Calculated properties

We ran r2SCAN meta-GGA on a (0 1 0)-oriented surface of V2NiO6 in Amm2, no. 38 (t_film = 5.3 Å) and found that its magnetization M is 0.22 μB/atom. We ran HSE06 hybrid DFT on a (0 1 0)-oriented surface of Hf3BSe3 in P21/m, no. 11 (t_film = 3.6 Å) and found that its electron affinity χ is 4.07 eV. When Fe2Y3B2N3 in I4/mmm, no. 139 is calculated with r2SCAN meta-GGA, the electronic DOS in a window of about ±0.2 eV centered on the Fermi energy is 0.230 states/eV per atom, the spin polarization near the Fermi level is -9.35 % and the maximum atom-resolved spin moment is 1.688 Bohr magnetons. We ran r2SCAN meta-GGA on Si-site Sb (site 3 of 5) in Ge3Si5 in P2/m, no. 10 (substitution level 1/20) and found that its a-axis lattice constant is 6.812 Å, its unit-cell parameter b is 3.922 Å, its unit cell dimension c is 13.00 Å, its ⟨d⟩ from the doped site to its 4 NNs is 2.595 Å and its relative variation of the volume per atom is 1.691 %. We ran HSE06 hybrid DFT on K-site Cs in NbHfK2O6 in Fm-3m, no. 225 (substitution level 1/8) and found that its substitution energy is 1.29 eV. When a (11-20)-oriented surface of VInSe2 in P-6m2, no. 187 (t_film = 4.9 Å) is calculated with r2SCAN meta-GGA, the electronic DOS in a window of about ±0.2 eV centered on the Fermi energy is 0.248 states/eV per atom. When In15V in C2, no. 5 (two solute atoms far from each other) is calculated with DFT (PBEsol) (remark: doubtful: the cell, or its vacuum, may be too small for this result), the binding energy Eb of the defect pair (negative for attraction) is -0.162 eV. When SnAuNi2 in I4/mmm, no. 139 is calculated with SG4, the electronic DOS in a window of about ±0.4 eV centered on the Fermi energy is 0.567 states/eV per atom. We ran r2SCAN meta-GGA on ZrHfO4 in I41/a (remark: doubtful: two programs disagree under PBEsol) and found that its mean Hf–neighbor distance (4 nearest neighbors) is 2.046 Å. We ran HSE06 hybrid DFT on a neutral Sr-on-Ba antisite in BaSr in P63/mmc (36-atom cell) and found that its electronic DOS in a window of about ±0.4 eV centered on the Fermi energy is 1.240 states/eV per atom. When a neutral Ni vacancy (site 1 of 5) in GaNi14Cr in P4/mmm, no. 123 (32 atoms/cell) is calculated with mBEEF, the electronic DOS in a window of about ±0.4 eV centered on the Fermi energy is 0.946 states/eV per atom, the spin polarization near the Fermi level is -36.64 %, the cell spin magnetic moment is 21.82 Bohr magnetons and the maximum atom-resolved spin moment is 2.899 Bohr magnetons. We ran optB88-vdW on Ge-site Al in NiCoGe4 in Fmmm, no. 69 (substitution level 1/16) and found that its electronic DOS in a window of about ±0.4 eV centered on the Fermi energy is 0.392 states/eV per atom. When Sn substituting for Ti in Ti2VO5 in C2/c (1 in 8) is calculated with HSE06 hybrid DFT (remark: doubtful: it includes the strain energy of another functional's geometry), the substitution energy is 5.06 eV. When Mg4SiGe in P4/mmm, no. 123 is calculated with r2SCAN0, the formation energy referenced to the Fm-3m phases of Mg2Ge and Mg2Si is 0.014 meV per atom. When N-site C (site 1 of 7) in Ti4Hf3N7 in I4mm, no. 107 (doped with 14.3% carbon) is calculated with r2SCAN meta-GGA, the a-axis lattice constant is 3.107 Å, the unit cell dimension c is 30.82 Å, the ⟨d⟩ from the doped site to its 6 NNs is 2.140 Å and the relative variation of the volume per atom is 0.938 %. We ran MACE-MPA-0 (machine-learned potential) on Al6FeCr4 in Immm, no. 71 (remark: not the ground state) and found that its V/N is 14.1 Å3/atom. When the (110) surface of TiPd2Zn3 in P4mm (9.0 Å film) is calculated with BEEF-vdW, the magnetization M is 0.12 μB/atom. When the (110) surface of TiCo2Ge in Fm-3m (8.2 Å film) is calculated with DFT-LDA (remark: doubtful), the electron work function is 4.25 eV. When neutral antisite Pt on the Te sublattice (site 2 of 2) in Pt3S2Se2Te2 in P3m1, no. 156 (36 atoms/cell) is calculated with rev-vdW-DF2, the electronic DOS in a window of about ±0.4 eV centered on the Fermi energy is 0.303 states/eV per atom. We ran HSE06 hybrid DFT on a thin film exposing the (010) face of Ag6Au2Sb (~13 Å thick, indexed on the ordered crystal's axes, outermost Ag replaced by Mg) and found that its electron work function is 3.36 eV. When the (001) surface of TaRh in P2/m (4.5 Å film) is calculated with HSE06 hybrid DFT, the electron work function is 4.59 eV. We ran optB88-vdW on S-site As (5-fold site) in AuLaS2 in Pbcm, no. 57 (substitution level 1/16) (remark: doubtful) and found that its cell spin magnetic moment is 0.358 Bohr magnetons and its maximum atom-resolved spin moment is 0.063 Bohr magnetons. When a (11-20)-oriented surface of CdYCsBr6 in P312, no. 149 (t_film = 7.2 Å) is calculated with SOGGA, the ionization energy is 6.63 eV. We ran DD-PBE0 on Si-site Bi in TiMg4SiO8 in C2/m, no. 12 (substitution level 1/4) and found that its calculated occupied-unoccupied gap is 2.168 eV, its cell spin magnetic moment is 1 Bohr magnetons and its maximum atom-resolved spin moment is 0.222 Bohr magnetons.